Formula	Space group	Method	Remark	Result
NaLiS2	P63/mmc	PBEsol	-	harmonic average of the effective mass of holes over crystal directions 0.701 mₑ; Hill-averaged shear modulus G_H 9.17 GPa; Hill Young's modulus E_H 25.17 GPa; elastic constant C11 58.63 GPa; elastic constant C12 27.45 GPa
rhombohedral Ge2N4Sn	R3m	PBE	doubtful	harmonic average of the effective mass of holes over crystal directions 0.884 mₑ